DFT results

## alpha-quartz SiO2 (P3221), N on O's site next to P on Si's site, charge 0, C1 symmetry, local vibrational mode: the 3rd highest of 3, in a phonon gap
HSE06 at r2SCAN's lattice results
remark: its lab check passed, but had no case like this
harmonic frequency: 1026 cm^-1

## H/Si(001)-(2×1) (fully covered apart from the reacting sites), band of the antisymmetric Si-H stretch of SiH3 bonded to Ge (2 modes per cell) at the reacting site after the step SiH3CH3(g) → SiH3* + CH3* (at neighbouring atoms of two dimers in one row (bare Ge and bare Ge)), 2.4 nm² cell
GGA-PBEsol results
remark: the product may have lower forms
intensity-weighted ⟨ν̃_harm⟩: 2147 cm^-1

## β-Si₃N₄(0001) with surface densities of 6.0 nm⁻² for NH₂ and 6.0 nm⁻² for NH, band of the rock of NH2 bonded to Si (7 modes per cell) at the reacting site before the step N-H* + MoCl5 → N-MoCl4* + HCl, 1.5 nm² cell
r2SCAN+rVV10 results
remark: such values missed their lab check in r2SCAN+rVV10
intensity-weighted ⟨ν̃_harm⟩: 865 cm^-1
ν̃_harm with H replaced by ²H: 667 cm^-1

## hydroxylated m-HfO₂(1̄11) with 2.3 terminal and 2.3 bridging OH groups per nm², band of the antisymmetric Hf-O stretch of O bonded to two Hf (mixed with the skeletal bend at Hf bonded to seven O; one mode per cell) at the reacting site before the step (O)2HfCl2* + H2O → (O)2HfCl(OH)* + HCl (earlier: HfCl4 binds at O-H and loses Cl as HCl, then the grafted group loses Cl as HCl to another O-H), 1.3 nm² cell
GGA-PBEsol results
remark: such values missed their lab check in r2SCAN+rVV10
harmonic vibrational frequency: 756 cm^-1

## α-Al₂O₃ (R3̄c), nitrogen–vacancy defect pair (N_O–V_O), charge -1, C1 symmetry, local vibrational mode: the only one
RPBE at r2SCAN's lattice results
remark: its lab check passed, but had no case like this
harmonic frequency: 928 cm^-1